Simulation summary

Crystal, Symmetry, Theory, Remark, Formation energy [eV per atom]
Nb2ScCsO7, P4/mmm, PBE, doubtful: it includes the strain energy of another functional's geometry, -2.56